{"compound": "hydroxylated anatase TiO2(001) (4.7 terminal OH nm⁻²)", "system": "reaction O-H* + AlMe3 → O-AlMe2* + CH4 (first ligand exchange), 1.28 nm² cell", "method": "HSE06-D3(BJ)//r2SCAN+rVV10", "remark": "not checked against measurements; includes a rearrangement after desorption; other bonds change too", "desorption energy of the gaseous product [eV]": -0.18}
{"compound": "amorphous indium gallium zinc oxide with an atomic ratio of In:Ga:Zn = 4:2:3", "system": "O atom (bonded to 2 In, 1 Ga and 1 Zn; 3.48 Å from the defect) at interstitial H (charge +1; as a hydroxyl; nearest metals Ga at 2.3 Å, Zn at 2.4 Å, Ga at 2.8 Å, In at 3.1 Å and Zn at 3.2 Å)", "method": "HSE06 on r2SCAN geometries", "remark": "such values missed their lab check; a learned potential made the glass", "quadrupole coupling C_Q of ¹⁷O [MHz]": 2.75}
{"compound": "gas-phase dissociation AlCl2(hfac) → AlCl2 + hfac", "system": "hfac: hexafluoroacetylacetonato", "method": "ωB97M-V//ωB97X-D3(BJ)", "remark": "not checked against measurements", "bond dissociation energy at 0 K [eV]": 5.95}
{"compound": "Si(111):F with one F per top Si", "system": "etch step F2(g) → F (on a further Si) + F (on its neighbour Si and a further Si), with the surface's Si-Si parted (the first reaction of F2 near the Si-Si back bond of (*Si)3SiF), 1.15 nm² cell", "method": "transition-state theory on HSE06-D3(BJ)//r2SCAN+rVV10", "remark": "r2SCAN+rVV10 missed its lab check on barriers; another bond may react more easily", "log10 of the rate of crossing the barrier in s⁻¹ (from the gas at 1 Torr, per free site, 25 °C)": -3.2, "log10 of the rate of crossing the barrier in s⁻¹ (from the gas at 1 Torr, per free site, 250 °C)": -0.4, "log10 of the rate of crossing the barrier in s⁻¹ (from the gas at 1 Torr, per free site, 600 °C)": 1.2}
{"compound": "solid C8H22Cl2Ge3N2 (SMILES [CH3][Ge]([CH3])([CH3])[N]1CC[N]([Ge]([CH3])([CH3])[CH3])[Ge]1([Cl])[Cl])", "system": "molecular crystal, space group Pbcn, 4 formula units per primitive cell, hypothetical packing copied from the Si analogue", "method": "r2SCAN-D4//rev-vdW-DF2", "remark": "the same calculation in rev-vdW-DF2 missed its lab check on differences between like compounds", "static sublimation energy (no vibrations) [kJ/mol]": 96.8, "sublimation enthalpy at 298 K (estimated as the static energy minus 2RT) [kJ/mol]": 91.9, "D4 dispersion part of the static sublimation energy [kJ/mol]": 65.5}
{"compound": "Ni2B", "space_group": "I4/mcm", "system": "r2SCAN structure", "method": "PBEsol + Boltzmann transport with a constant relaxation time", "remark": "the same calculation in r2SCAN missed its lab check on Hall coefficients for a constant mean free path", "ordinary weak-field Hall coefficient at 295 K (negative if electron-like) (field along a) [×10⁻¹⁰ m³/C]": 1.28, "ordinary weak-field Hall coefficient at 295 K (negative if electron-like) (field along c) [×10⁻¹⁰ m³/C]": -0.799, "ordinary weak-field Hall coefficient at 295 K (negative if electron-like) (averaged over directions) [×10⁻¹⁰ m³/C]": 0.585}
{"compound": "wurtzite ZnO", "space_group": "P6_3mc", "system": "Cu interstitial, charge +1, no free-carrier scattering, 1e20 defects/cm³", "method": "r2SCAN + T-matrix and Boltzmann transport", "remark": "this method missed its lab check on dopants that give free carriers; the defect's scattering is probably a little low", "lattice thermal conductivity at 300 K (perpendicular to c) [W/(m K)]": 25.7, "lattice thermal conductivity at 300 K (along c) [W/(m K)]": 29.1}
{"compound": "shorted ZrO2-based FeCAP (Pca21 phase, (111) orientation) with Ir(111) electrodes", "system": "6 cation planes thick, fcc Ir strained to fit the film, abrupt single-domain model, polarization counted from cubic fluorite", "method": "TASK on r2SCAN+rVV10 geometries", "remark": "not checked against measurements", "out-of-plane electric field in the film (negative if it opposes the polarization) [MV/cm]": 1.4}
{"compound": "Ru(0001) (clean surface)", "system": "tetrakis(ethylmethylamido)hafnium adsorbed on a full inhibitor layer of trimethoxy(propyl)silane (bound by Si(nPr)(OMe)3 → SiC6H15O3* + ½ H2; 1.9 per nm²), 1.57 nm² cell", "method": "optB88-vdW//r2SCAN+rVV10", "remark": "not checked against measurements", "molecular adsorption energy (negative if bound) [eV]": -1.15}
{"compound": "3R-MoS2", "system": "B interstitial", "method": "r2SCAN+rVV10 with HSE06 band edges", "remark": "a lower state may be missing; a charge may not be stable", "highest stable charge [e]": 2}
{"compound": "Ir(111), with a quarter layer of O in fcc hollows (2×2)", "system": "C atom (bonded to H, 2 C and Co; one of 5 alike) of intact adsorbed CoCp(CO)2, coverage 0.98 per nm²", "method": "RPBE ΔSCF on r2SCAN+rVV10 geometries", "remark": "not checked against measurements; partly dissociated, with a bond stretched by over 18%; at best metastable, as a reacted form is lower; a bond of the surface opens", "core-level C 1s binding-energy shift (relative to C bonded to H, 2 C and Co in gaseous CoCp(CO)2, after adding the adsorbate-free surface's work function) [eV]": -1.43}
{"compound": "β-Si3N4", "space_group": "P63/m", "system": "C on Si's site next to interstitial H, net spin 0 μB at charge -1 and 1 μB at charge -2", "method": "HSE06 + one-dimensional multiphonon theory", "remark": "it has rearranged away from the named sites; one charge is never the lowest (negative U); one vibration describes it poorly; from an extrapolated curve; such values missed their lab check badly, and real capture can be far faster", "direct multiphonon capture cross-section at 300 K (electron capture at charge -1) [cm²]": 1.3e-23, "direct multiphonon capture cross-section at 450 K (electron capture at charge -1) [cm²]": 1.9e-21, "direct multiphonon capture coefficient at 300 K (electron capture at charge -1) [cm³/s]": 1.8e-16, "activation energy of the capture cross-section near 300 K (electron capture at charge -1) [eV]": 0.35}